Calculated properties

Calculations on In2Te5(II) (space group C2/c) with r²SCAN+rVV10 yield a shear modulus μ of 11 GPa and a Young's modulus (Y) of 28 GPa.

With r2SCAN meta-GGA, we obtain for Th4Pd15Tl (space group P4/m) a shear modulus μ of 58 GPa and a Young's modulus (Y) of 153 GPa.